DFT results

orthorhombic Ti3TcRu2 (space group Cmmm) was studied in DFT (r2SCAN), where its bulk modulus equals 225 GPa. hexagonal Ta12TlGe3C6Se6 (space group P-62m) was studied in DFT (r2SCAN), where its volume equals 17.6 Å³/atom. CsTaWN4 (space group R-3m) was studied in hybrid DFT (HSE06), where its calculated least direct gap equals 3.12 eV. Li4Cu(C6H4O3N)4(OH)·3H2O (space group P1) was studied in r²SCAN+D4, where its formation energy equals -0.55 eV/atom. Within DFT (r2SCAN), a neutral O vacancy in Ag2WO4 (space group Pnnm) (O-rich) is found to have a formation energy of 3.41 eV. rhombohedral Ca3Mg45N32 (space group R3) was studied in r²SCANh, where its density equals 2.75 g/cm³. Within DFT (r2SCAN), monoclinic Na6LiAl3Ge2O12 (space group P2/m) is found to have a bulk modulus of 135 GPa. CsCuSe2 (space group Cmcm) was studied in hybrid DFT (HSE06), where its calculated least direct gap equals 1.67 eV and its calculated band gap with spin-orbit coupling equals 1.20 eV. Within DFT-PBEsol, cubic SrSc2O4 (space group Fd-3m) is found to have a formation energy of -3.39 eV/atom. Within DFT (r2SCAN), Sm2Zr2O5S2 (space group I4/mmm) is found to have a shear modulus of 54 GPa and a Young's modulus of 144 GPa. Within DFT (r2SCAN), orthorhombic La15TcO16Se4S8 (space group Pmm2) is found to have a net magnetic moment of 0.00 μB/atom. hexagonal B11C12N9 (space group P-6m2) was studied in DFT (r2SCAN), where its bulk modulus equals 128 GPa.